{"formula": "alpha-cristobalite SiO2 (101) surface carrying 4.9 × 10¹⁴ single silanols/cm²", "case": "band of the Si-O stretch of OH bonded to Si (mixed with the motion of the slab's own bonds; the higher in wavenumber of 2 such; 2 modes per cell) at the reacting site before the step O-HfCl3* + MeNH2 → O-HfCl2(NHMe)* + HCl (earlier: HfCl4 binds at O-H and loses Cl as HCl), slab model with a cell area of 1.6 nm²", "xc": "rev-vdW-DF2", "remark": "such values missed their lab check in r2SCAN+rVV10", "intensity-weighted band centre (harmonic) [cm⁻¹]": 958}